With HSE06, we obtain for intermetallic CdIrSn2 [Cmcm] a mean density of states in a window of roughly ±0.2 eV centred on EF of 0.266 states/eV per atom.
With LDA, we obtain for CaIn2Sb [P4/mmm] (at 4.5 GPa) (remark: doubtful) an average band velocity magnitude at EF of 7.589 10⁵ m/s.
With PET-OMAD-S (machine-learned potential), we obtain for Al7InN2P6 [Pmm2] an E_f of -0.50 eV/atom.
With r2SCAN, we obtain for Mg4RuCu3 [P4/mmm] a mean density of states in a window of roughly ±0.2 eV centred on EF of 0.559 states/eV per atom.
With PBEsol, we obtain for intermetallic LuGa2Al2 [I4/mmm] ((001) plane strained biaxially by +2%) an average volume per atom of 18.6 A^3/atom.
With PBEsol, we obtain for InGa2Al3N6 [P3m1] (-1.5% biaxial strain in the (0001) plane) (remark: doubtful) a ⟨ε∞⟩ of 5.578 and a mean long-wavelength refractive index of 2.362.
Calculations on Mg4ZnS5 [R3m] (+1.5% uniaxial strain along [11-20]) with PBEsol yield an electron effective mass m* of 0.23 m0.
With HSE06+BSE, we obtain for post-perovskite magnesium metagermanate [Cmcm] a n_BSE(589 nm) of 1.995. When MgGeO3 (phase not stated) is measured, the refractive index is 1.759 (at 589 nm, greatest principal value).